* Ta7Ni (Im-3m, no. 229): DFT-PBEsol D(E) averaged from about 0.2 eV below to about 0.2 eV above EF 0.986 states/eV per atom
* TaWC2 (Imm2, no. 44), with the lattice vectors of TaWN2: HISS D(E) averaged from about 0.2 eV below to about 0.2 eV above EF 0.508 states/eV per atom